Calculated properties

Task: estimate the r²SCAN+rVV10 shifted to the HSE06 gap result for monoclinic C6H10N18O4 (P21/c, monoclinic).
Answer: principal refractive index at 589 nm (7° from a) 1.78, refractive index for 589 nm light polarised parallel to the b-axis 1.98 and refractive index n for 589 nm light polarised almost normal to the a–b plane 2.00

Q: What does r²SCAN+U give for MnHfO4 (P2/c)?
A: The spacing between the uppermost valence band and the next one of like spin is 0.03 eV.

Task: estimate the r²SCAN+rVV10 result for tetragonal Bi2SSc2Sr2 (I4/mmm, tetragonal).
Answer: volume per atom 29.2 Å3/atom

Task: estimate the r²SCAN+rVV10 result for orthorhombic GaLa2P (Cmcm, orthorhombic).
Answer: minimum Ga–Ga interatomic distance 2.61 Å and distance between the nearest lanthanum and phosphorus atoms 2.95 Å

Q: What does r²SCAN give for tetragonal MoNbRhTi (P4mm, tetragonal)?
A: The reflectivity (450 nm) is 58 %, the reflectivity (550 nm) is 64 %, the reflectivity (633 nm) is 68 % and the reflectivity (650 nm) is 68 %.

Q: What does r²SCAN give for tetragonal CuNiPd6 (P4/mmm, tetragonal)?
A: The volume per atom is 14.1 Å3/atom.

Task: estimate the r²SCAN result for monoclinic AcLa5N6 (C2/m, monoclinic).
Answer: E_f -1.47 eV/atom

Q: What does r²SCAN+rVV10 give for monoclinic Nb2RhTe6 (C2/m, monoclinic)?
A: The calculated band gap including spin-orbit coupling is 0.00 eV.

Task: estimate the r²SCAN result for trigonal AgPdSr6 (P-31c, trigonal).
Answer: mean Bader effective charge QB of Sr 0.87 e, mean Bader effective charge QB of Pd -2.76 e and mean Bader effective charge QB of Ag -2.44 e

Q: What does r²SCAN give for Cs2KPbF8 (P2/m)?
A: The calculated band-gap energy is 2.25 eV.

Q: What does r²SCAN give for rhombohedral Cs2LiNp3O12 (R-3m, rhombohedral)?
A: The distance between the nearest neptunium and oxygen atoms is 1.81 Å, the distance between the nearest lithium and oxygen atoms is 2.11 Å and the distance between the nearest cesium and oxygen atoms is 3.28 Å.

Q: What does r²SCAN+U give for rhombohedral Fe3NbNi2O24P6 (R3, rhombohedral)?
A: The me* (DOS) is 7.0 m_0, the effective density of states at the conduction band edge at room temperature is 4.7e+20 per cm³, the spacing of the two lowest conduction bands in the spin channel of the CBM is 0.01 eV, the E_CBM(opposite spin) − E_CBM is 0.20 eV, the hole eff. mass is 3.9 m_0 and the hole DOS mass mdh is 4.0 m_0.

Q: What does GW (G0W0 from r²SCAN) give for rocksalt MgS?
A: The calculated min. direct gap is 5.70 eV, the quasiparticle renormalization factor Z at the VBM is 0.79 and the Z(CBM) is 0.83.

Task: estimate the r²SCAN result for hexagonal Ca2CuP2Pd (P-6m2, hexagonal).
Answer: distance between the nearest copper and phosphorus atoms 2.33 Å, distance between the nearest palladium and phosphorus atoms 2.33 Å and distance between the nearest calcium and palladium atoms 3.09 Å

Q: What does r²SCAN give for tetragonal CaGaSiZn2 (I-4m2, tetragonal)?
A: The mean Bader basin volume V_Bader of Ca is 14.1 Å³, the mean Bader basin volume V_Bader of Zn is 18.4 Å³, the mean Bader basin volume V_Bader of Ga is 18.8 Å³ and the mean Bader basin volume V_Bader of Si is 21.5 Å³.

Task: estimate the r²SCAN result for NiPtGa2 (C2/m).
Answer: interband imaginary permittivity ε″ at 3 eV 10 and interband imaginary permittivity ε″ at 5 eV 10